First-principles data

Q: What does PBEsol ΔSCF on r²SCAN+rVV10 geometries give for a C atom (bonded to H and 2 C, and to 2 Mo of the surface) of intact adsorbed (benzene)(1,3-cyclohexadiene)ruthenium on Mo(110)-(2×1)-O (θ = 1/2, 3-fold hollow sites) (coverage 0.89 per nm²) (remark: not checked against measurements; partly dissociated, with a bond stretched by over 18%; at best metastable, as a reacted form is lower)?
A: The core-level C 1s binding-energy shift (relative to C bonded to H, 2 C and Ru in gaseous Ru(C6H6)(chd), 1.42, 1.42 and 2.21 Å from its heavy neighbours, after adding the adsorbate-free surface's work function) is -1.07 eV.

Task: estimate the DD-PBE0 on HSE06 geometries result for As<sub>i</sub> in zinc-blende GaAs (charge 0, spin 1/2, about Cs symmetry, nucleus: As with 4 Ga at 2.43 to 2.48 Å, 4.63 Å from the atom with the most spin, mean of 2 alike) (remark: the isotropic part lacks core polarization).
Answer: isotropic ⁷⁵As hyperfine coupling a 112 MHz and axial ⁷⁵As hyperfine coupling b (A∥ = a + 2b) 12.0 MHz

Q: What does PBEsol + transition-state theory with r²SCAN vibrations give for Ni<sub>i</sub> in Ni<sub>2</sub>Si (space group Pnma, #62) (remark: the same calculation in r2SCAN missed its lab check on diffusion in compounds)?
A: The log10 of the defect's own diffusion coefficient in cm²/s at 300 °C (along a) is -5.3.

Q: What does rev-vdW-DF2 on r²SCAN+rVV10 geometries give for the reaction Si-Si + H2O → Si-OH + H-Si of one molecule with one Si-Si bond in a-Si:H with C_H = 10 at.% (simulation cell: H<sub>12</sub>Si<sub>108</sub>) (mean over 3 typical bonds) (remark: barely checked against measurements; a learned potential made the glass; some cells of the glass have a lower form; probably about 0.2 eV too low, to judge by coupled cluster on molecules; many such bonds gave no path; at some sites a higher saddle may lie on the way)?
A: The transition-state energy (relative to the free gas and the empty glass) is 2.07 eV.

Task: estimate the ωB97M-V without VV10//ωB97X-D3(BJ) result for gaseous GeEt3Cl (name: chlorotriethylgermane) (remark: not checked against measurements).
Answer: mean static electronic polarizability 17.7 Å³

Task: estimate the ωB97M-V//ωB97X-D3(BJ) result for the gas-phase dissociation HfCpBr3⁻ → HfBr3⁻ + Cp (remark: not checked against measurements).
Answer: dissociation energy at 0 K 4.19 eV

Q: What does RPBE//rev-vdW-DF2 give for Al–I bond scission in Al(Me-amd)I2* yielding Al(Me-amd)I* + I* on the Al/Co termination of CoAl(110) (Me-amd: N,N'-dimethylacetamidinate) (remark: this method puts whole depositions too far uphill; an adsorbate has partly split; a bond is so stretched that an adsorbate may be little more than its pieces)?
A: The reaction energy (each species adsorbed separately) is -0.45 eV.

Task: estimate the PBE0-D3(BJ)//ωB97X-D3(BJ) result for gaseous Nb(OMe)2 (name: dimethoxoniobium) (remark: the doublet is spin-contaminated, so the true gap may differ much).
Answer: electronic energy of the doublet relative to the quartet 0.56 eV

Task: estimate the transition-state theory on ωB97M-V//r²SCAN+rVV10 result for the reaction C5H13O2Si* + H* → C3H8 + C2H6O2Si* at a full inhibitor layer of trimethoxy(propyl)silane (bound by Si(nPr)(OMe)3 + H* → SiC5H13O2* + CH4O; 1.6 per nm²) on amorphous Ta<sub>2</sub>O<sub>5</sub> with 4.7×10¹⁴ OH/cm² (1.27 nm² cell) (remark: r2SCAN+rVV10 missed its lab check on layers' densities and losses; one patch of a glass that a learned potential made; the slab has a lower form; with estimated vibrations).
Answer: log10 of the rate constant of the forward reaction in s⁻¹ (250 °C) -5.7

Q: What does ωB97M-V//ωB97X-D3(BJ) give for the gas-phase dissociative ionization e⁻ + GaMe2(SH) → GaMe2 + SH⁺ + 2 e⁻ (remark: not checked against measurements)?
A: The thermochemical threshold energy at 0 K is 14.19 eV.

Q: What does transition-state theory on HSE06-D3(BJ)//r²SCAN+rVV10 give for the reaction SiHCl3(g) → SiHCl2* + Cl* (dissociative adsorption) at the two atoms of one dimer (bare Si and bare Si) on otherwise hydrogen-terminated Si(001) 2x1 surface (2.36 nm² cell) (remark: r2SCAN+rVV10 missed its lab check on barriers)?
A: The log10 of the rate constant of crossing the barrier in s⁻¹ (from the adsorbed state, 800 °C) is 11.2 and the log10 of the rate constant of crossing the barrier in s⁻¹ (from the adsorbed state, 1000 °C) is 11.3.

Task: estimate the RPBE on r²SCAN+rVV10 geometries result for the short-circuited V(110)/Pca2_1-HfO<sub>2</sub>(001)/V(110) heterostructure (8 cation planes thick, bcc V strained to fit the film, abrupt single-domain model, polarization counted from cubic fluorite) (remark: not checked against measurements).
Answer: out-of-plane electric field in the film (negative if it opposes the polarization) -1.8 MV/cm

Q: What does a collision-limit estimate on CCSD(T)//PBE0-D3(BJ) give for the gas-phase reaction InMe2(NH2) → InMe(NH2) + Me (remark: not checked against measurements)?
A: The log10 of an upper bound on the high-pressure rate constant in s⁻¹ (200 °C) is -11.1, the log10 of an upper bound on the high-pressure rate constant in s⁻¹ (300 °C) is -5.9 and the log10 of an upper bound on the high-pressure rate constant in s⁻¹ (400 °C) is -2.2.

Task: estimate the transition-state theory on r²SCAN+rVV10 result for the reaction O-H* + Hf(MeCp)2Me(OMe) → O-Hf(MeCp)2(OMe)* + CH4 (Hf(MeCp)2Me(OMe) = methoxo(methyl)bis(methylcyclopentadienyl)hafnium) at a full inhibitor layer of trimethoxy(propyl)silane (bound by Si(nPr)(OMe)3 + H* → SiC5H13O2* + CH4O; 2.5 per nm²) on amorphous HfO<sub>2</sub> with 6.7×10¹⁴ OH/cm² (1.19 nm² cell, gas at 10 Pa) (remark: not checked against measurements; from a constrained structure, not a true saddle; one patch of a glass that a learned potential made; the final products' energy is unknown; with estimated vibrations).
Answer: log10 of the net rate per site in s⁻¹, ignoring competing reactions (150 °C) -51.0, log10 of the net rate per site in s⁻¹, ignoring competing reactions (250 °C) -42.2 and log10 of the net rate per site in s⁻¹, ignoring competing reactions (350 °C) -36.2

Q: What does PBE0-D3(BJ)//ωB97X-D3(BJ) give for the gas-phase dissociative electron attachment e⁻ + Si(iBu)Cl2 → Si(iBu)Cl⁻ + Cl (remark: not checked against measurements)?
A: The thermochemical threshold energy at 0 K is 2.54 eV.

Task: estimate the rev-vdW-DF2//r²SCAN+rVV10 result for the reaction GaCl3(g) + H* → GaCl2* + HCl(g) (exchange with a surface group; the two bonds swap partners) at a surface Ge atom on (2×1) phase of H-covered Ge(001) (2.56 nm² cell) (remark: not checked against measurements).
Answer: adsorption energy before reaction (negative if bound) -0.73 eV, reaction energy (from the separated reactants to the separated products) -0.08 eV, reaction energy (from the separated reactants to the adsorbed products, before desorption) -0.41 eV and desorption energy of the gaseous product 0.33 eV

Q: What does r²SCAN-D4//ωB97X-D3(BJ) give for the pre-reaction complex of the gas-phase protolysis TiBr4 + (CH3)2NNH2 → Ti(CH3N(CH3)NH)Br3 + HBr (multiplicity = 1) (remark: not checked against measurements)?
A: The enthalpy at 298 K relative to the separated reactants is -56.2 kJ/mol.

Task: estimate the r²SCAN on r²SCAN+rVV10 geometries result for the adsorbed product of the step Ru(dmbd)(CO)3 → Ru(dmbd)(CO)2* + CO* (dmbd = 2,3-dimethylbutadiene) on uncovered (0001) face of cobalt (coverage 1.19 per nm²) (remark: the product may have lower forms).
Answer: work function with the adsorbate 4.30 eV

Task: estimate the scalar-relativistic r²SCAN result for a pair of neutral F and Os atoms in vacuum (lowest electronic state found, classical scattering by the repulsive part of the potential, by centre-of-mass energy) (remark: not checked against measurements).
Answer: momentum-transfer cross section (at 100 eV) 2.95 Å², momentum-transfer cross section (at 300 eV) 1.84 Å², momentum-transfer cross section (at 1000 eV) 0.989 Å² and momentum-transfer cross section (at 3000 eV) 0.490 Å²

Task: estimate the PBEsol ΔSCF on r²SCAN+rVV10 geometries result for a surface Al atom (bonded to O and 3 N; 1.6 Å below the surface's top heavy atom; one of 6 alike) of AlN(10-10) with coadsorbed OH and H, one on each first-layer Al and N atom, respectively (remark: its lab check passed, but had no case like this; the surface is metastable, as it has a lower form; its calibration, in a metal, may not carry over).
Answer: core-level Al 2p3/2 binding energy (from the vacuum level, calibrated to one measured line) 78.29 eV

Q: What does RPBE//rev-vdW-DF2 give for the formation of Ru(CH<sub>3</sub>C(O)CHC(CH<sub>2</sub>)O)(acac)2* + OH* from Ru(acac)3* + O* over Ru(10-11) (acac: acetylacetonate) (remark: this method puts whole depositions too far uphill; close to its periodic image, so may depend on the cell's size)?
A: The reaction energy (each species adsorbed separately) is -0.05 eV.

Q: What does transition-state theory with Eckart tunneling on PW6B95-D3(BJ)//ωB97X-D3(BJ) give for the gas-phase reaction HfCpCl3 + Si(OOH)(OSiH3)3 → Hf(OOSi(OSiH3)3)Cl3 + CpH (second reactant: a molecular model of a hydroperoxide; surface modeled: silica) (remark: not checked against measurements; another of the model's groups binds in the highest saddle, which may lie too low; part of the path wasn't followed, so the barrier may be higher)?
A: The log10 of the rate constant in cm³ molecule⁻¹ s⁻¹ (100 °C, high-pressure limit) is -24.4, the log10 of the rate constant in cm³ molecule⁻¹ s⁻¹ (200 °C, high-pressure limit) is -23.1, the log10 of the rate constant in cm³ molecule⁻¹ s⁻¹ (300 °C, high-pressure limit) is -22.2 and the log10 of the rate constant in cm³ molecule⁻¹ s⁻¹ (400 °C, high-pressure limit) is -21.5.

Task: estimate the PBE0-D3(BJ)//ωB97X-D3(BJ) result for the gas-phase ion-pair formation e⁻ + InCl(NH2) → In(NH2)⁺ + Cl⁻ + e⁻ (remark: not checked against measurements).
Answer: thermochemical threshold energy at 0 K 6.64 eV

Q: What does rev-vdW-DF2 give for CH<sub>2</sub>NH* on Si-terminated TiSi(210) (cell axes b < c < a)?
A: The zero-point energy change on adsorption is 0.05 eV, the net Bader charge on the adsorbate is -1.10 e, the work function change on adsorption (one adsorbate per 0.97 nm²) is -0.58 eV and the highest harmonic wavenumber of the adsorbate is 3345 cm-1.

Q: What does transition-state theory on optB88-vdW//r²SCAN+rVV10 give for the reaction Mo(CO)6 → Mo(CO)5* + CO at a full inhibitor layer of bis(dimethylamino)dimethylsilane (bound by SiMe2(NMe2)2 + H* → SiC4H12N* + C2H7N; 1.8 per nm²) on amorphous Al2O3 with 7.2 OH per nm² (1.11 nm² cell, gas at 10 Pa) (remark: not checked against measurements; one patch of a glass that a learned potential made; the slab has a lower form; with estimated vibrations)?
A: The log10 of the net rate per site in s⁻¹, ignoring competing reactions (150 °C) is -11.5, the log10 of the net rate per site in s⁻¹, ignoring competing reactions (250 °C) is -9.5 and the log10 of the net rate per site in s⁻¹, ignoring competing reactions (350 °C) is -8.1.

Q: What does r2SCAN meta-GGA give for wurtzite GaN with Sc on 25% of the cation sites ((0001) film at +3% biaxial strain, one quasi-random Ga36Sc12N48 cell, uniform polarization reversal through the layered hexagonal structure)?
A: The spontaneous polarization (half the charge switched along c) is 107.0 μC/cm².

Task: estimate the PBE0-D3(BJ) on r²SCAN+rVV10 geometries result for the reaction Si-H + HBr → Si-Br + H2 of one molecule with one Si-H bond in a-SiN:H ([H] = 20 at.%, cell composition Si<sub>44</sub>N<sub>62</sub>H<sub>26</sub>) (at one 1.47 Å bond picked for a low transition state, with the attacked Si bonded to 1 H and 3 N, and the leaving H to 1 Si) (remark: the glass is a bond-switching model; the molecule splits at another bond first).
Answer: calculated gap of the cell at Γ (in the product) 5.51 eV

Q: What does r²SCAN with semicore states give for an O atom (bonded to 2 In and 1 Ga at 1.84 to 2.15 Å) in amorphous In-Ga-Zn oxide (In:Ga:Zn = 2:1:1) (defect-free, quenched sample 6) (remark: such values missed their lab check; a learned potential made the glass)?
A: The quadrupole coupling C_Q of ¹⁷O is 4.02 MHz.

Q: What does r²SCAN ΔSCF on r²SCAN+rVV10 geometries give for an Al atom (bonded to 3 N, and to 2 Ru and Al of the surface) of intact adsorbed Al(NMe2)3 on clean RuAl(110) (coverage 1.00 per nm²) (remark: its lab check passed, but had no case like this)?
A: The core-level Al 2p3/2 binding-energy shift (relative to the substrate's own line) is 1.69 eV, the initial-state part of the Al 2p3/2 shift (relative to the substrate's own line) is 1.12 eV and the final-state (screening) part of the Al 2p3/2 shift (relative to the substrate's own line) is 0.57 eV.

Task: estimate the r2SCAN meta-GGA result for an O atom (neighbours Ga at 1.80 Å (which has 4 O), Zn at 1.86 Å (4 O), Zn at 1.94 Å (4 O); 2.52 Å from the defect) at an O vacancy (charge +2; the missing O was bonded to 1 In, 1 Ga and 1 Zn; nearest metals In at 1.7 Å, Zn at 2.1 Å, Zn at 3.0 Å, Ga at 3.1 Å and Ga at 3.4 Å) in InGaZnO<sub>4</sub> (amorphous) (remark: not checked against measurements; a learned potential made the glass; includes a lasting rearrangement of the glass; without the cell's charged background, about 0.2 eV higher per unit of positive charge; with the core hole its sign may differ).
Answer: initial-state O 1s binding-energy shift (relative to its element's mean in the defect-free film) -0.14 eV and initial-state O 1s binding-energy shift (relative to the same atom without the defect) -0.41 eV

Task: estimate the r2SCAN meta-GGA result for a Zn atom (bonded to 4 O; 3.58 Å from the defect) at an O vacancy (charge +2; the missing O was bonded to 1 In, 1 Ga and 2 Zn; nearest metals Zn at 2.0 Å, Zn at 2.3 Å, In at 2.6 Å, Ga at 2.9 Å and Ga at 3.2 Å) in amorphous mixed oxide of indium, gallium and zinc in the atomic proportions 5:1:3 (remark: not checked against measurements; a learned potential made the glass; includes a lasting rearrangement of the glass; without the cell's charged background, about 0.2 eV higher per unit of positive charge; with the core hole its sign may differ).
Answer: initial-state Zn 1s binding-energy shift (relative to its element's mean in the defect-free film) 0.36 eV and initial-state Zn 1s binding-energy shift (relative to the same atom without the defect) 0.16 eV

Task: estimate the r²SCAN+rVV10 result for polar orthorhombic (Pca21) Hf<sub>0.5</sub>Zr<sub>0.5</sub>O<sub>2</sub> with Er on 6.25% of the cation sites and compensating vacancies on 1.56% of the O sites ((001) film at +2% biaxial strain, one quasi-random Hf15Zr15Er2O63 cell) (remark: not checked against measurements).
Answer: mean static permittivity (at fixed strain) 25.0, static permittivity normal to the film (at fixed strain) 26.3, mean optical permittivity 4.82, static permittivity along the long axis a (at fixed strain) 21.1, static permittivity along b (at fixed strain) 27.8 and static permittivity along the polar axis c (at fixed strain) 26.3